Calculated properties

r2SCAN+U predicts that rhodonite (CaMn4Si5O15) has an effective mass of holes at 3° to the a-axis of 5.0 mₑ and a hole effective mass at 11° from the b axis of 28 mₑ.